Simulation summary

Within TASK, an In vacancy near the Al2O3/cation-terminated In0.5Ga0.5As(001) interface (9.3 Å into the In0.5Ga0.5As from interface 2, the lower cation-terminated (001) face of In0.5Ga0.5As against Al2O3, at a site bonded to 4 As) (remark: one site in one model; the same calculation in HSE06 missed its lab check) is found to have a transition level above valence band of In0.5Ga0.5As (-2/-3) of 0.61 eV.